Calculated properties

We ran r2SCAN on a V_O–2H complex near the Si4O5N2/Si(001) interface (1.5 Å into the amorphous Si4O5N2 from interface 1) (remark: one site in one model; a metastable level in HSE06; the passivant doesn't stay bonded at the defect; its depth differs with its charge; the same calculation in HSE06 missed its lab check) and found that its (+2/+1) charge transition level above the Si VBM is 0.48 eV.
We ran HSE06 on r2SCAN geometries on an In atom (neighbours O at 2.06, 2.06, 2.10, 2.16 and 2.35 Å; nearest metal Ga at 3.17 Å; 6.18 Å from the defect) at an O vacancy (charge +1; the missing O was bonded to 1 In, 1 Ga and 2 Zn; nearest metals Ga at 2.0 Å, In at 2.1 Å, Zn at 2.7 Å, Zn at 2.8 Å and In at 3.3 Å) in amorphous InGaZnO4 of low density (4.75 g/cm³) (remark: a learned potential made the glass; this form is never the stable one in HSE06) and found that its s contribution to the local spin moment in the PAW sphere is 0.003 electrons, its on-site p spin magnetisation within the PAW radius is 0.002 electrons and its local d spin magnetization in the PAW sphere is 0.001 electrons.
When an Be atom occupying an Ta site in amorphous TaC (mean over sites) is calculated with r2SCAN (remark: not checked against measurements; a learned potential made the glass; some hops don't start from their lowest state; only 2 sites gave a value; sites were chosen for an easy hop of the host's atom), the barrier to jump into a neighbouring Ta vacancy is 0.26 eV.
We ran LAK with a full core hole on r2SCAN geometries on an O atom (neighbours Ga at 1.84 Å (which has 4 O), Zn at 1.90 Å (4 O), Ga at 1.97 Å (5 O)) in amorphous In-Ga-Zn oxide (In:Ga:Zn = 2:1:3) (defect-free, quenched sample 5, 1 eV broadening, energy scale calibrated to ZnO's measured peak) (remark: such values missed their lab check; a learned potential made the glass) and found that its O K-edge absorption threshold (taken at a cross-section of 0.25 Mb) is 532.31 eV, its O K-edge XAS centroid (528–548 eV) is 538.90 eV, its 1st peak energy in O K-XANES (of 3 peaks) is 535.2 eV, its energy of the 2nd of 3 peaks in the O K-edge XANES is 539.7 eV and its energy of the 3rd of 3 absorption maxima at the oxygen K edge is 546.1 eV.
We ran scalar-relativistic CCSD(T) on a two-atom system of uncharged Lu and Hg in free space (lowest electronic state found, head-on collision, by centre-of-mass energy) (remark: not checked against measurements) and found that its minimum internuclear distance at a collision energy of 1 eV is 2.354 angstrom, its minimum internuclear distance at a collision energy of 3 eV is 2.138 angstrom, its minimum internuclear distance at a collision energy of 10 eV is 1.842 angstrom, its minimum internuclear distance at a collision energy of 30 eV is 1.555 angstrom, its minimum internuclear distance at a collision energy of 100 eV is 1.253 angstrom and its minimum internuclear distance at a collision energy of 300 eV is 1.005 angstrom.
When carbon at the nitrogen position neighboring hafnium at the aluminum position (C_N–Hf_Al) in AlN (charge 0, C3v symmetry, atom: the defect's C, with 3 Al and 1 Hf as neighbours) is calculated with PBEsol at r2SCAN's lattice, the highest local vibrational mode (LVM) frequency with only this atom allowed to move is 757 cm-1.
We ran rev-vdW-DF2 on H transfer to the surface, SiH2OC(CH3)(CHC(CH3)(O))* → SiHOC(CH3)(CHC(CH3)(O))* + H*, on Ir(100) (remark: the saddle is mainly another motion than the bond's breaking) and found that its Si–H distance in the transition state, breaking bond is 1.52 angstrom, its magnitude of the imaginary frequency at the transition state in the rigid-slab approximation is 209 cm-1, its net atomic Bader charges summed over the adsorbate in the transition state is 0.02 e and its ZPE(TS) − ZPE(reactant state) is -0.04 eV.
When the reaction SiH3CH3* → CH3* + SiH3* on Si-terminated MnP-type RhSi(011) (axes b < a < c) precovered with 4.4 CH2CHCH2 per nm² (1.58 nm² cell) is calculated with r2SCAN+rVV10//rev-vdW-DF2 (remark: the same calculation in rev-vdW-DF2 missed its lab check on clean surfaces' barriers; the barrier may be too high, as the path starts above the reactants' lowest state; the layer rearranges into a higher form than its reference, and a lower one may exist; it binds differently on the clean surface), the coverage-induced shift of the transition-state energy from its clean-surface value, both relative to the gas phase is 2.48 eV.
We ran RPBE//r2SCAN+rVV10 on the etch step (*NH)(*O)SiF2 + HCl(g) → (*NH)SiClF2 + *OH (HCl breaking the Si-O back bond; once the site has reacted with 1 HF) on amorphous Si2N2O with NH2, OH and NH surface densities of 1.7, 3.4 and 3.4 nm⁻², respectively (at the Si that starts bonded to F at 1.58, F at 1.60, O at 1.62 and N at 1.68 Å, whose 1.62 Å bond breaks, 1.18 nm² cell) (remark: not checked against measurements; its edge-sharing tetrahedra may be unusually reactive; one patch of a glass that a learned potential made; one site of one small amorphous model; the surface is metastable, as it has a lower form) and found that its relative energy of the product (separated reactants = 0) is 0.34 eV.
When diffusion of Mg along the coincidence interface between Cu(111) and Ti-terminated TiN(111) (matched at 4:3 surface cells, rotated by 30°, TiN strained by -2.4% and -2.4%) is calculated with r2SCAN (remark: this method missed its lab check; an idealized interface), the relative energy of substitutional Mg, referenced to the most stable Mg state there is 0.00 eV and the relative energy of the substitutional Mg–vacancy pair on Cu sites, referenced to the most stable Mg state there is 0.71 eV.
When sodium at the copper position neighboring zinc at the copper position (Na_Cu–Zn_Cu) in Cu2O (space group Pn-3m) (in its lowest form at each charge) is calculated with HSEsol (remark: the supercell may bias an open shell's anisotropy; not checked against measurements), the min. slope of formation energy vs. (001) biaxial tensile strain across orientational variants of the defect, charge 0 is -14 meV/%, the (dE_f/dε_∥)_max over orientations, (001) biaxial strain, tension positive, q = 0 is -12 meV/%, the dE_f/dε for uniaxial stress ∥ [110] (ε > 0 in tension, q = 0, min. over orientations) is -12 meV/% and the rate of change of the formation energy with uniaxial-stress tensile strain along [110], q = 0, highest value over orientations is 1 meV/%.
When an SnS-type monolayer of SnTe (at +2% strain along the zigzag axis with the other axis held, uniform polarization reversal at fixed lattice) is calculated with r2SCAN (remark: not checked against measurements), the polarisation switching barrier is 21.08 meV per 4-atom cell.
We ran r2SCAN+rVV10 on rescaled r2SCAN geometries on S at a vacancy trap on the Ta sublattice of NTa2 (space group P-31m) (S next to 5 Ta and 1 N, host N displaced off the lattice sites) (remark: not checked against measurements; the lowest interstitial has a host atom off its site, which may take a high barrier to reach; in the undisturbed crystal it would dissolve less, bind to vacancies more strongly and perhaps move faster) and found that its E_b of interstitial S to the vacancy (no ZPE, E_b > 0 for attraction) is 2.99 eV and its E_b(S–vacancy) for interstitial S (positive = bound, incl. r²SCAN ZPE) is 3.01 eV.
We ran LC-ωPBE-D3(BJ)/SMD//B3LYP-D4 on the aqueous cleavage of the Ge-Ge bond of GeH(GeH3)(OH)-GeH3 (a cluster model of germanium) by HF with H3O⁺ (3 further explicit waters, etchant at 1 mol/L, its parts already together, associative path) (remark: this method missed its lab check; ωB97M-V's barriers for Ge and SiGe are far above those from measured etch rates) and found that its Gibbs free energy of activation ΔG‡ at 25 °C for the greatest climb from the reactants or any previously reached minimum is 157.7 kJ mol⁻¹ and its log10 of the per-bond transition state theory rate in s⁻¹ at 25 °C with 1 M preformed etchant complex is -14.8.
We ran r2SCAN on a single Cl atom inserted into amorphous Ti42C17N41 (mean over cells) (remark: not checked against measurements; the glass itself settled at a saddle, which makes this unsure; an unconverged hop may be higher; leaves out a cell with no converged saddle; a learned potential made the glass) and found that its zero-point vibrational energy correction to the activation energy of permeation, with respect to Cl2 gas is 0.03 eV.
We ran PBEsol on rescaled r2SCAN geometries on Br trapped at a vacancy of Ti in TiAl (space group P4/mmm) (Br next to 4 Ti and 8 Al) (remark: not checked against measurements; run without spin, though r2SCAN would give the crystal moments) and found that its E_b of interstitial Br to the vacancy (no ZPE, E_b > 0 for attraction) is 3.52 eV and its E_b(Br–vacancy) for interstitial Br (positive = bound, incl. r²SCAN ZPE) is 3.54 eV.
When an O atom (bonded to 2 In and 1 Ga; 1.65 Å from the defect) at interstitial H (charge +1; as a hydroxyl; nearest metals Ga at 2.3 Å, Ga at 2.4 Å, In at 2.5 Å, Ga at 3.0 Å and In at 3.0 Å) in a-In-Ga-O (cation ratio In:Ga = 1:2) is calculated with HSE06 on r2SCAN geometries (remark: such values missed their lab check; a learned potential made the glass), the C_Q(¹⁷O) is -3.85 MHz.
We ran r2SCAN on lutetium at the hafnium position neighboring an oxygen-site vacancy (Lu_Hf–V_O) in m-HfO2 (on the O site with 3 Hf neighbours at a mean 2.08 Å, net spin 1 μB at charge 0 and 0 μB at charge -1) (remark: the host also self-traps holes; such values missed their lab check) and found that its free-to-bound emission linewidth at 0 K (hole capture in charge state -1) is 0.47 eV.
We ran RPBE//rev-vdW-DF2 on the reaction TaF5* → TaF4* + F* on Al-terminated Al3Ta(110) precovered with 3.6 CH3CH(CH2)CH3 per nm² (1.4 nm² cell) (remark: the layer rearranges into a higher form than its reference, and a lower one may exist) and found that its coverage-induced shift of the transition-state energy from its clean-surface value, both relative to the gas phase is 1.82 eV.
We ran r2SCAN with a full core hole on an O atom (of a hydroxyl; neighbours In at 2.14 Å (which has 5 O), In at 2.37 Å (6 O), In at 2.43 Å (5 O); H at 0.986 Å; 0.99 Å from the defect) at interstitial H (charge +1; as a hydroxyl; nearest metals In at 2.5 Å, In at 2.6 Å, In at 2.8 Å, In at 2.9 Å and Ga at 3.1 Å) in a-In–Ga–Zn–O with cation ratio In:Ga:Zn = 2:3:1 (1 eV broadening, energy scale calibrated to ZnO's measured peak) (remark: not checked against measurements; a learned potential made the glass) and found that its O K-edge XANES peak height (absolute cross section, peak 1 of 3) is 0.84 Mb, its absolute height of the 2nd of 3 peaks in the oxygen K-edge absorption spectrum is 1.55 Mb and its photoabsorption cross-section σ at the 3rd of 3 O K-edge peaks is 0.69 Mb.
When a surface Si atom (bonded to 3 Ge, and to Ti of the adsorbate; level with the adsorbate-free surface's top heavy atom) beside the adsorbed product of the step Si-H* + TiCl4 → Si-TiCl3* + HCl on Si0.5Ge0.5(100)-(2×1), with one H on each dimer atom (coverage 0.82 per nm²) is calculated with r2SCAN on r2SCAN+rVV10 geometries (remark: one random arrangement of the alloy; the product may have lower forms), the ground-state partial charge on Si from Bader analysis is 0.03 e and the final-state Bader charge of Si, including the core-hole charge is -0.72 e.
When amorphous MgAl2O4 with one added Ru atom (charge 0, mean over cells' lowest sites) is calculated with r2SCAN (remark: this method missed its lab check; a learned potential made the glass), the nearest-neighbor distance of Ru is 2.10 angstrom.
We ran HSE06 on an B-for-Si substitution at a Si dangling bond with three N back-bonds near the interface of Si3N4 on polar Al0.25Ga0.75N surfaces (5.1 Å into the amorphous Si3N4 from interface 2, the N face, (000-1), of Al0.25Ga0.75N against Si3N4) (remark: one site in one model; shallow levels aren't counted) and found that its stable charge state q for E_F anywhere in the Al0.25Ga0.75N band gap is 0.00 e.
When Ti on Mg's site in MgAl2O4 spinel (space group Fd-3m) is calculated with r2SCAN with HSE06 band edges (remark: such peaks were too low in GaN; this method missed its lab check on levels), the luminescence band maximum for radiative capture of a hole by the defect with charge +1 is 2.55 eV.
When an In atom (neighbours O at 2.13, 2.18, 2.20, 2.25 and 2.29 Å; H at 1.89 Å; nearest metal In at 3.21 Å; 1.89 Å from the defect) at an O vacancy holding one H (charge +1; as H on metal; the missing O was bonded to 4 In; nearest metals In at 2.3 Å, In at 2.4 Å, In at 2.5 Å, In at 2.6 Å and In at 3.5 Å) in a-In2O3 is calculated with HSE06 on r2SCAN geometries (remark: such values missed their lab check, which had only other elements; a learned potential made the glass), the C_Q (e²qQ/h) of ¹¹⁵In is 172 MHz and the asymmetry η_Q of the quadrupole coupling tensor is 0.13.
We ran PBEsol ΔSCF on HSE06 geometries on a Hf atom (bonded to 4 O at 1.95 to 2.24 Å and 1 Hf at 3.16 Å; 1.7 Å from the defect's centre; 1.0 Å into the monoclinic HfO2 from the interface) at an O vacancy (charge -1; spin moment 1 μB; 0.8 Å into the monoclinic HfO2 from the interface) in a stack of monoclinic HfO2(001) on amorphous SiO2 (remark: atoms' shifts narrowly missed their lab check; one small model of the interface; the mean of any spin-split line; includes a move of the unpaired electrons, which photoemission may not show; the frozen core made Hf's shifts 21% too large in test molecules) and found that its ΔBE (Hf 4f, same atom, with defect minus without) is -1.18 eV.
When an adlayer of MeCp on Si-terminated HfSi(210) (axes b < c < a) (2.14 nm² cell) is calculated with r2SCAN+rVV10//rev-vdW-DF2 (remark: not checked against measurements), the E_f per adsorbate at 3.3 nm⁻² (average, referenced to CH4(g) and H2(g)) is 6.17 eV.
We ran rev-vdW-DF2 on r2SCAN+rVV10 geometries on one H2S molecule on free-standing monolayer 1H-MoS2 with a vacancy of one Mo and all its six S neighbours (remark: r2SCAN+rVV10 missed its lab check on the few such cases measured; the empty opening is metastable; one such state, which may not be the lowest) and found that its energy of the dissociatively chemisorbed state relative to the isolated molecule and sheet is -3.57 eV.
When the reaction Si-O-H* + SiMe3(NMe2) → Si-O-SiMe3* + HNMe2 (next cycle's ligand exchange; following O-H* + SiCl4 → O-SiCl3* + HCl and then O-SiCl3* + H2O → O-SiCl2(OH)* + HCl and then O-SiCl2(OH)* + H2O → O-SiCl(OH)2* + HCl and then O-SiCl(OH)2* + H2O → O-Si(OH)3* + HCl; the grafted Si is bonded to one O of the surface) on hydroxylated α-cristobalite SiO2(101) (single silanols, 4.9 OH/nm²) (1.63 nm² cell) is calculated with HSE06-D3(BJ)//r2SCAN+rVV10 (remark: not checked against measurements), the initial-state adsorption energy ΔE_ads (negative if energetically favourable) is -0.98 eV, the final-state energy with the by-product desorbed, referenced to the isolated reactants is -1.01 eV, the reaction energy at the best site found, after byproduct desorption and relative to the separated reactants is -1.07 eV, the reaction energy ΔE from non-interacting reactants to adsorbed products, desorption not included is -1.34 eV and the ΔE for desorption of the volatile product is 0.33 eV.
When interstitial Na at the intrinsic stacking fault on (111) in C (space group Fd-3m) (charge +1) is calculated with HSE06 on r2SCAN geometries (VASP) (remark: not checked against measurements), the ΔE_seg, most favourable site in the fault, negative values favouring segregation is -3.124 eV.
When the gas-phase formation of Nb(NH2NH)(CH3)3Cl and HCl from Nb(CH3)3Cl2 and N2H4 by protonolysis is calculated with CCSD(T)//ωB97X-D3(BJ) (remark: the same calculation in ωB97M-V missed its lab check on activation energies; a lower saddle may exist; a far lower saddle may exist; its basis overbinds saddles with such heavy atoms, so the barrier is probably too low), the ΔH‡ (298 K, singlet path, vs. separated reactants) is 26.4 kJ mol⁻¹.
We ran PBEsol on HSE06 geometries on a vacancy of Al next to interstitial H in theta-Al2O3 (space group C2/m) (charge -1, spin 1/2, on the Al site with 4 O at a mean 1.77 Å, about Cs symmetry, nucleus: Al with 4 O at 1.75 to 1.80 Å, 4.32 Å from the atom with the most spin, mean of 2 alike) and found that its e²qQ/h of ²⁷Al is 5.47 MHz and its local spin population from Voronoi analysis is 0.001 electrons.